Simulation summary

formula; space group; case; theory; calculated bandgap energy [eV]
Pd6Sn2Si; -; film, in (10-10) orientation,, about 12 Å thick (on the ordered crystal's own axes), with Ag for the outermost Pd; DFT-HSE06; 0.00
Lu2TlF7; Cmmm; (100) surface, 3.4 Å film; DFT-HSE06; 6.84
Au5Cu; Cmmm; (100) surface, 9.8 Å film; SOGGA; 0.00
SrCaIn2Al2Te4Se4; P2; -; DFT-HSE06; 1.76
K2SrZn2S4; C2/m; -; MVS; 3.14
Y2ZnIn; P4/mmm; (110) surface, 10.1 Å film; DFT-HSE06; 0.00
(10-10) Sr6RhSb2 surface; P-62m; 7.5 Å film; DFT-HSE06; 0.00
BaY3Ru; -; (001) film, about 13 Å thick (on the ordered crystal's own axes), with Sr for the outermost Ba; DFT-HSE06; 0.00
Zr3Ga5; Cmcm; (110) surface, 11.0 Å film; DFT-PBEsol; 0.00
(100) Na2BaSiSe4 surface; I-42m; 7.4 Å film; DFT-r2SCAN; 2.78
RaO; Fm-3m; (110) surface, 10.0 Å film; N12-SX; 1.64
(001) LaO3 surface; Cmcm; 10.4 Å film; HISS; 0.00
La4PSbAs2; Cmmm; -; DFT-HSE06; 0.00
La2AlGaO6; P2_1/c; -; HISS; 6.13
(0001) MgGa2 surface; P6_3/mmc; 10.2 Å film; DFT-r2SCAN; 0.00
(100) MgHfBi surface; P4/nmm; 8.7 Å film; DFT (LDA); 0.00